Computed values

MACE-MPA-0 (machine-learned potential) predicts that Sc2GaInO6 (space group Cm) has a formation energy of -2.72 eV per atom.

rev-vdW-DF2 predicts that Sn3S2 (space group P21/m) has a formation energy of -0.31 eV per atom.

DFT (LDA) gives NbTaTiC3 (space group P3m1) a formation energy of -0.78 eV per atom.

DFT (LDA) gives Ag3LiCd2 (space group P-3m1) a formation energy of -0.17 eV per atom.

PET-MAD-S 1.6+D3(BJ) (machine-learned potential) predicts that Pb2Cs2BrCl5 (space group I4/mmm) has a formation energy of -1.80 eV per atom.

DFT-PBE gives Ga3Bi3Al2O12 (space group R3) a formation energy of -1.80 eV per atom.

DFT (LDA) predicts that CuSe (space group P63/mmc) (remark: doubtful: it includes the strain energy of another functional's geometry) has a formation energy of -0.05 eV per atom. As measured, CuSe (hexagonal, P63/mmc) has a formation enthalpy of -40 kJ/mol.

PET-OMAD-S (machine-learned potential) gives CdHgZr2P3Cl3 (space group Cm) (remark: doubtful: it includes the strain energy of another functional's geometry) a formation energy of -0.70 eV per atom.

MACE-MPA-0 (machine-learned potential) gives Ba6SiGeO10 (space group I-42m) a formation energy of -2.80 eV per atom.

DFT-PBE predicts that Ga3AlNb2Sc2Sb4 (space group Cm) (remark: doubtful: it includes the strain energy of another functional's geometry) has a formation energy of -0.25 eV per atom.

SevenNet-l3i5 (machine-learned potential) predicts that Cd2SiO4 (space group Pbam) has a formation energy of -1.63 eV per atom.

DFT-PBE gives Zn3CdS2Se2 (space group P3m1) a formation energy of -0.69 eV per atom.

DFT (LDA) gives NbTaAl2Pb4O12 (space group I4/mmm) (remark: doubtful: it includes the strain energy of another functional's geometry) a formation energy of -2.50 eV per atom.

DFT-PBE gives PdBi2 (space group I4/mmm) a formation energy of -0.21 eV per atom.

DFT (LDA) gives rhombohedral CsGeCl3 (remark: doubtful) a formation energy of -1.67 eV per atom.

PET-OMat-S+D3(BJ) (machine-learned potential) gives PtSn2S4Se2 (space group P3m1) a formation energy of -0.46 eV per atom.